First-principles data

underdense amorphous InGaZnO4 of density 5.24 g/cm³, O atom (neighbours Ga at 1.83 Å (which has 4 O), Zn at 1.88 Å (3 O), Zn at 1.90 Å (3 O); 3.32 Å from the defect) at an O vacancy holding one H (charge +1; as H on metal; the missing O was bonded to 1 In and 2 Zn; nearest metals Zn at 1.8 Å, In at 2.2 Å, Zn at 2.9 Å, Ga at 3.1 Å and Ga at 3.2 Å) by LAK ΔSCF on r2SCAN geometries (remark: not checked against measurements; a learned potential made the glass; without the cell's charged background, about 0.2 eV higher per unit of positive charge) → O 1s core-level binding energy shift relative to the O average in the defect-free film 0.91 eV